Relaxed structures from a DFT study of CH3CH(CH3)NCHCH3 adsorbed on Co/Si-terminated CoSi2(110)

They can include metastable forms and reference structures, such as a clean host or a free molecule. Learned potentials proposed many of the starting structures, and made any amorphous part.

A slab (C5Co30H11NSi60), relaxed in rev-vdW-DF2 with the first 54 atoms held:
107
Lattice="11.3475 0 0 -3.7825 10.6985 0 0 0 25" pbc="T T F"
Co 0 0 6
Si 6.935 0.446 6
Si 9.456 1.337 6
Co 5.043 1.783 6
Si 0.63 2.229 6
Si 3.152 3.12 6
Co -1.261 3.566 6
Si 5.674 4.012 6
Si 8.195 4.904 6
Co 3.783 5.349 6
Si -0.63 5.795 6
Si 1.891 6.687 6
Co -2.522 7.132 6
Si 4.413 7.578 6
Si 6.935 8.47 6
Co 2.522 8.915 6
Si -1.891 9.361 6
Si 0.63 10.253 6
Si 1.261 0.446 7.891
Co 8.195 0.892 7.891
Si 3.783 1.337 7.891
Si 6.304 2.229 7.891
Co 1.891 2.675 7.891
Si 8.826 3.12 7.891
Si 0 4.012 7.891
Co 6.935 4.458 7.891
Si 2.522 4.904 7.891
Si 5.043 5.795 7.891
Co 0.63 6.241 7.891
Si 7.565 6.687 7.891
Si -1.261 7.578 7.891
Co 5.674 8.024 7.891
Si 1.261 8.47 7.891
Si 3.782 9.361 7.891
Co -0.63 9.807 7.891
Si 6.304 10.253 7.891
Co 0 0 9.783
Si 6.935 0.446 9.783
Si 9.456 1.337 9.783
Co 5.043 1.783 9.783
Si 0.63 2.229 9.783
Si 3.152 3.12 9.783
Co -1.261 3.566 9.783
Si 5.674 4.012 9.783
Si 8.195 4.904 9.783
Co 3.783 5.349 9.783
Si -0.63 5.795 9.783
Si 1.891 6.687 9.783
Co -2.522 7.132 9.783
Si 4.413 7.578 9.783
Si 6.935 8.47 9.783
Co 2.522 8.915 9.783
Si -1.891 9.361 9.783
Si 0.63 10.253 9.783
Co 8.25 0.914 11.617
Co 6.889 4.433 11.621
Co 0.665 6.283 11.594
Co -0.659 9.766 11.593
Si 1.264 0.434 11.691
Si 3.773 1.291 11.715
Si 6.325 2.194 11.675
Si 8.818 3.155 11.685
Si 0.002 4.069 11.704
Si 2.52 4.908 11.702
Si 5.052 5.796 11.655
Si 7.566 6.645 11.691
Si -1.273 7.536 11.706
Co 5.676 8.025 11.683
Si 1.273 8.513 11.706
Si 3.785 9.405 11.685
Si 6.307 10.251 11.664
Co 1.88 2.674 11.783
Co 5.193 1.529 13.523
Co 9.965 3.794 13.538
Co 3.834 5.407 13.482
Si 1.917 6.784 13.547
Si 4.304 7.675 13.532
Si 7.036 8.378 13.541
Si -1.909 9.267 13.546
Co 7.531 10.635 13.487
Si 9.49 1.454 13.577
Si 0.503 2.288 13.568
Si 3.301 3.057 13.572
Si 5.65 3.876 13.591
Si 7.915 4.818 13.649
Si -0.405 5.899 13.584
Co 8.865 6.926 13.581
Co 2.484 9.14 13.574
Si 0.395 10.148 13.601
Si 7.245 0.532 13.664
N 1.146 2.394 15.188
C 2.563 2.719 15.35
H 3.109 1.821 15.711
H 10.833 1.423 15.952
H 2.312 4.79 16.011
C 2.863 3.882 16.305
H 3.94 4.111 16.29
C 0.333 1.999 16.367
H -0.845 3.823 16.38
H 1.477 0.185 16.735
C -0.283 3.198 17.095
C 1.089 1.049 17.295
H 2.596 3.636 17.343
H 0.466 3.832 17.585
H 1.93 1.54 17.805
H -0.988 2.842 17.863
H 0.403 0.675 18.069

A slab (C5Co30H11NSi60), relaxed in rev-vdW-DF2 with the first 54 atoms held:
107
Lattice="11.3475 0 0 -3.7825 10.6985 0 0 0 25" pbc="T T F"
Co 0 0 6
Si 6.935 0.446 6
Si 9.456 1.337 6
Co 5.043 1.783 6
Si 0.63 2.229 6
Si 3.152 3.12 6
Co -1.261 3.566 6
Si 5.674 4.012 6
Si 8.195 4.904 6
Co 3.783 5.349 6
Si -0.63 5.795 6
Si 1.891 6.687 6
Co -2.522 7.132 6
Si 4.413 7.578 6
Si 6.935 8.47 6
Co 2.522 8.915 6
Si -1.891 9.361 6
Si 0.63 10.253 6
Si 1.261 0.446 7.891
Co 8.195 0.892 7.891
Si 3.783 1.337 7.891
Si 6.304 2.229 7.891
Co 1.891 2.675 7.891
Si 8.826 3.12 7.891
Si 0 4.012 7.891
Co 6.935 4.458 7.891
Si 2.522 4.904 7.891
Si 5.043 5.795 7.891
Co 0.63 6.241 7.891
Si 7.565 6.687 7.891
Si -1.261 7.578 7.891
Co 5.674 8.024 7.891
Si 1.261 8.47 7.891
Si 3.782 9.361 7.891
Co -0.63 9.807 7.891
Si 6.304 10.253 7.891
Co 0 0 9.783
Si 6.935 0.446 9.783
Si 9.456 1.337 9.783
Co 5.043 1.783 9.783
Si 0.63 2.229 9.783
Si 3.152 3.12 9.783
Co -1.261 3.566 9.783
Si 5.674 4.012 9.783
Si 8.195 4.904 9.783
Co 3.783 5.349 9.783
Si -0.63 5.795 9.783
Si 1.891 6.687 9.783
Co -2.522 7.132 9.783
Si 4.413 7.578 9.783
Si 6.935 8.47 9.783
Co 2.522 8.915 9.783
Si -1.891 9.361 9.783
Si 0.63 10.253 9.783
Co 8.226 0.933 11.591
Co 6.897 4.416 11.594
Co 0.681 6.259 11.619
Co -0.685 9.787 11.615
Si 1.247 0.439 11.681
Si 3.779 1.293 11.684
Si 6.291 2.188 11.705
Co 1.885 2.666 11.69
Si 8.836 3.162 11.704
Si 0 4.05 11.69
Si 2.519 4.896 11.659
Si 5.042 5.795 11.707
Si 7.563 6.628 11.698
Si -1.242 7.545 11.673
Si 1.237 8.501 11.672
Si 3.792 9.414 11.707
Si 6.299 10.265 11.693
Co 5.683 8.029 11.783
Co 0.013 0.037 13.51
Si 0.519 2.303 13.537
Si 3.264 3.026 13.53
Co 3.734 5.291 13.491
Co -2.375 6.888 13.515
Co 2.372 9.172 13.512
Si 7.166 0.556 13.596
Si 9.464 1.434 13.553
Co 5.079 1.558 13.573
Co -1.3 3.774 13.578
Si 5.649 3.917 13.554
Si 7.967 4.803 13.587
Si 1.919 6.819 13.589
Si 4.256 7.656 13.569
Si 7.071 8.373 13.569
Si -1.924 9.238 13.573
Si -0.33 5.872 13.657
Si 0.315 10.168 13.668
N 6.444 8.175 15.186
C 5.045 7.795 15.347
H 4.993 6.743 15.709
H 8.379 8.003 15.912
H 4.327 9.734 16.041
H 3.164 8.398 16.259
C 4.231 8.67 16.306
C 7.368 8.118 16.35
H 7.582 10.276 16.479
H 7.155 5.967 16.614
C 7.381 9.424 17.149
C 7.131 6.885 17.221
H 4.557 8.539 17.349
H 6.428 9.611 17.662
H 6.169 6.93 17.753
H -3.169 9.39 17.908
H 7.927 6.816 17.976

A slab (C5Co30H11NSi60), relaxed in rev-vdW-DF2 with the first 54 atoms held:
107
Lattice="11.3475 0 0 -3.7825 10.6985 0 0 0 25" pbc="T T F"
Co 0 0 6
Si 6.935 0.446 6
Si 9.456 1.337 6
Co 5.043 1.783 6
Si 0.63 2.229 6
Si 3.152 3.12 6
Co -1.261 3.566 6
Si 5.674 4.012 6
Si 8.195 4.904 6
Co 3.783 5.349 6
Si -0.63 5.795 6
Si 1.891 6.687 6
Co -2.522 7.132 6
Si 4.413 7.578 6
Si 6.935 8.47 6
Co 2.522 8.915 6
Si -1.891 9.361 6
Si 0.63 10.253 6
Si 1.261 0.446 7.891
Co 8.195 0.892 7.891
Si 3.783 1.337 7.891
Si 6.304 2.229 7.891
Co 1.891 2.675 7.891
Si 8.826 3.12 7.891
Si 0 4.012 7.891
Co 6.935 4.458 7.891
Si 2.522 4.904 7.891
Si 5.043 5.795 7.891
Co 0.63 6.241 7.891
Si 7.565 6.687 7.891
Si -1.261 7.578 7.891
Co 5.674 8.024 7.891
Si 1.261 8.47 7.891
Si 3.782 9.361 7.891
Co -0.63 9.807 7.891
Si 6.304 10.253 7.891
Co 0 0 9.783
Si 6.935 0.446 9.783
Si 9.456 1.337 9.783
Co 5.043 1.783 9.783
Si 0.63 2.229 9.783
Si 3.152 3.12 9.783
Co -1.261 3.566 9.783
Si 5.674 4.012 9.783
Si 8.195 4.904 9.783
Co 3.783 5.349 9.783
Si -0.63 5.795 9.783
Si 1.891 6.687 9.783
Co -2.522 7.132 9.783
Si 4.413 7.578 9.783
Si 6.935 8.47 9.783
Co 2.522 8.915 9.783
Si -1.891 9.361 9.783
Si 0.63 10.253 9.783
Co 8.182 0.868 11.599
Co 1.869 2.675 11.647
Co 6.956 4.467 11.597
Co 5.654 8.041 11.626
Si 1.241 0.442 11.699
Si 3.769 1.383 11.651
Si 6.318 2.243 11.661
Si 8.823 3.095 11.687
Si -0.024 3.991 11.693
Si 2.548 4.867 11.659
Si 5.056 5.8 11.681
Co 0.633 6.247 11.735
Si 7.545 6.697 11.683
Si -1.289 7.577 11.694
Si 1.276 8.488 11.697
Si 6.3 10.261 11.693
Si 3.743 9.344 11.75
Co -0.603 9.805 11.773
Si -0.795 5.704 13.43
Si 2.062 6.684 13.394
Si 6.973 0.479 13.532
Co 5.064 1.821 13.499
Si 0.632 2.232 13.519
Si 3.187 3.128 13.525
Si 5.733 4.032 13.527
Co 3.821 5.344 13.535
Si -2.032 9.334 13.487
Co 11.294 0.024 13.576
Si 9.327 1.277 13.583
Co 10.049 3.5 13.568
Si 8.114 4.85 13.58
Co 8.762 7.114 13.559
Si 4.474 7.591 13.591
Si 6.854 8.472 13.569
Si 0.638 10.398 13.573
Co 2.498 8.885 13.72
H 0.142 7.771 14.617
C 1.097 8.075 15.087
N 1.211 9.484 15.092
H 5.457 0.625 15.865
H 1.167 6.188 16.085
C 1.42 7.237 16.306
C 1.491 10.325 16.305
H 3.576 9.706 16.421
H 3.162 0.09 16.541
H 2.482 7.271 16.577
C 2.741 9.95 17.096
C 0.223 10.428 17.149
H 0.815 7.543 17.174
H -0.06 9.463 17.595
H 6.823 0.122 17.698
H 2.579 9.11 17.782
H 4.17 0.446 17.967

A slab (C5Co30H11NSi60), relaxed in rev-vdW-DF2 with the first 54 atoms held:
107
Lattice="11.3475 0 0 -3.7825 10.6985 0 0 0 25" pbc="T T F"
Co 0 0 6
Si 6.935 0.446 6
Si 9.456 1.337 6
Co 5.043 1.783 6
Si 0.63 2.229 6
Si 3.152 3.12 6
Co -1.261 3.566 6
Si 5.674 4.012 6
Si 8.195 4.904 6
Co 3.783 5.349 6
Si -0.63 5.795 6
Si 1.891 6.687 6
Co -2.522 7.132 6
Si 4.413 7.578 6
Si 6.935 8.47 6
Co 2.522 8.915 6
Si -1.891 9.361 6
Si 0.63 10.253 6
Si 1.261 0.446 7.891
Co 8.195 0.892 7.891
Si 3.783 1.337 7.891
Si 6.304 2.229 7.891
Co 1.891 2.675 7.891
Si 8.826 3.12 7.891
Si 0 4.012 7.891
Co 6.935 4.458 7.891
Si 2.522 4.904 7.891
Si 5.043 5.795 7.891
Co 0.63 6.241 7.891
Si 7.565 6.687 7.891
Si -1.261 7.578 7.891
Co 5.674 8.024 7.891
Si 1.261 8.47 7.891
Si 3.782 9.361 7.891
Co -0.63 9.807 7.891
Si 6.304 10.253 7.891
Co 0 0 9.783
Si 6.935 0.446 9.783
Si 9.456 1.337 9.783
Co 5.043 1.783 9.783
Si 0.63 2.229 9.783
Si 3.152 3.12 9.783
Co -1.261 3.566 9.783
Si 5.674 4.012 9.783
Si 8.195 4.904 9.783
Co 3.783 5.349 9.783
Si -0.63 5.795 9.783
Si 1.891 6.687 9.783
Co -2.522 7.132 9.783
Si 4.413 7.578 9.783
Si 6.935 8.47 9.783
Co 2.522 8.915 9.783
Si -1.891 9.361 9.783
Si 0.63 10.253 9.783
Co 8.228 0.931 11.59
Co 6.9 4.415 11.596
Si 2.509 4.895 11.648
Co 0.675 6.261 11.619
Co -0.683 9.783 11.606
Si 1.247 0.441 11.684
Si 3.775 1.291 11.682
Si 6.293 2.181 11.703
Co 1.885 2.667 11.677
Si 8.838 3.162 11.705
Si -0.004 4.049 11.691
Si 5.044 5.789 11.703
Si 7.56 6.631 11.707
Si -1.254 7.538 11.684
Si 1.236 8.501 11.671
Si 3.792 9.41 11.713
Si 6.308 10.263 11.707
Co 5.686 8.025 11.798
Co 0.027 0.053 13.524
Si 9.464 1.435 13.54
Si 0.54 2.321 13.54
Si 3.253 3.01 13.54
Si 5.641 3.899 13.537
Co 3.72 5.281 13.474
Co -2.411 6.907 13.539
Si -1.925 9.246 13.538
Co 2.362 9.176 13.516
Si 7.172 0.549 13.604
Co 5.077 1.543 13.568
Co -1.3 3.763 13.583
Si 7.967 4.796 13.591
Si -0.358 5.874 13.641
Si 1.901 6.822 13.591
Si 4.239 7.639 13.562
Si 7.05 8.398 13.617
Si 0.304 10.157 13.678
N 6.37 8.283 15.23
C 4.953 7.927 15.35
H 4.389 8.796 15.757
H -3.351 10.521 15.767
H 5.217 5.819 15.857
H -2.27 8.078 16.082
H 3.629 6.496 16.319
C 4.706 6.712 16.253
H 10.115 0.071 16.389
C 7.02 8.703 16.495
C 7.268 10.213 16.546
H 8.047 6.807 16.786
C 8.274 7.883 16.81
H 5.068 6.883 17.28
H 6.285 8.482 17.286
H -3.652 10.512 17.516
H -2.689 8.141 17.808

A slab (C5Co30H11NSi60), relaxed in rev-vdW-DF2 with the first 54 atoms held:
107
Lattice="11.3475 0 0 -3.7825 10.6985 0 0 0 25" pbc="T T F"
Co 0 0 6
Si 6.935 0.446 6
Si 9.456 1.337 6
Co 5.043 1.783 6
Si 0.63 2.229 6
Si 3.152 3.12 6
Co -1.261 3.566 6
Si 5.674 4.012 6
Si 8.195 4.904 6
Co 3.783 5.349 6
Si -0.63 5.795 6
Si 1.891 6.687 6
Co -2.522 7.132 6
Si 4.413 7.578 6
Si 6.935 8.47 6
Co 2.522 8.915 6
Si -1.891 9.361 6
Si 0.63 10.253 6
Si 1.261 0.446 7.891
Co 8.195 0.892 7.891
Si 3.783 1.337 7.891
Si 6.304 2.229 7.891
Co 1.891 2.675 7.891
Si 8.826 3.12 7.891
Si 0 4.012 7.891
Co 6.935 4.458 7.891
Si 2.522 4.904 7.891
Si 5.043 5.795 7.891
Co 0.63 6.241 7.891
Si 7.565 6.687 7.891
Si -1.261 7.578 7.891
Co 5.674 8.024 7.891
Si 1.261 8.47 7.891
Si 3.782 9.361 7.891
Co -0.63 9.807 7.891
Si 6.304 10.253 7.891
Co 0 0 9.783
Si 6.935 0.446 9.783
Si 9.456 1.337 9.783
Co 5.043 1.783 9.783
Si 0.63 2.229 9.783
Si 3.152 3.12 9.783
Co -1.261 3.566 9.783
Si 5.674 4.012 9.783
Si 8.195 4.904 9.783
Co 3.783 5.349 9.783
Si -0.63 5.795 9.783
Si 1.891 6.687 9.783
Co -2.522 7.132 9.783
Si 4.413 7.578 9.783
Si 6.935 8.47 9.783
Co 2.522 8.915 9.783
Si -1.891 9.361 9.783
Si 0.63 10.253 9.783
Co 8.249 0.914 11.617
Co 6.891 4.432 11.621
Co 0.665 6.283 11.595
Co -0.66 9.767 11.593
Si 1.263 0.434 11.691
Si 3.773 1.292 11.716
Si 6.324 2.194 11.676
Si 8.82 3.155 11.686
Si 0.002 4.068 11.705
Si 2.521 4.909 11.703
Si 5.053 5.796 11.654
Si 7.567 6.645 11.692
Si -1.272 7.536 11.707
Co 5.675 8.025 11.683
Si 1.273 8.514 11.706
Si 3.784 9.405 11.685
Si 6.306 10.251 11.662
Co 1.88 2.674 11.782
Co 5.189 1.532 13.524
Co 9.97 3.79 13.541
Co 3.838 5.412 13.481
Si 1.918 6.786 13.545
Si 4.305 7.679 13.534
Si 7.035 8.375 13.542
Si -1.91 9.267 13.544
Co 7.528 10.632 13.485
Si 9.49 1.452 13.577
Si 0.507 2.28 13.568
Si 3.3 3.066 13.57
Si 5.652 3.879 13.591
Si 7.92 4.817 13.646
Si -0.404 5.897 13.586
Co 8.866 6.926 13.581
Co 2.483 9.142 13.574
Si 0.393 10.15 13.602
Si 7.242 0.534 13.662
N 1.157 2.369 15.186
C 2.561 2.74 15.35
H 3.133 1.865 15.726
H -0.461 1.324 15.946
H 2.23 4.805 15.988
C 2.818 3.925 16.29
H 3.885 4.198 16.271
C 0.363 1.932 16.364
H -0.887 3.708 16.398
H 1.587 0.168 16.716
C -0.299 3.099 17.104
C 1.16 1.008 17.284
H 2.563 3.678 17.332
H 0.428 3.758 17.597
H 1.978 1.533 17.799
H 10.363 2.708 17.872
H 0.492 0.597 18.054
